compound	space group	system	method	calculated energy band gap [eV]
InGa₃Se₂S₂	P3m1	+3.6% biaxial strain in the (10-10) plane, other dimensions held	HSE06@PBE	1.32